{"compound": "Cs2IrOCl5", "space_group": "Cmcm, #63", "system": "(001) face, 12.9 Å thick film", "method": "HISS", "ionisation energy [eV]": 7.89}
{"compound": "HgSnS", "space_group": "P3m1, #156", "system": "(11-20) face, 9.9 Å thick film", "method": "HSE12", "ionisation energy [eV]": 5.08}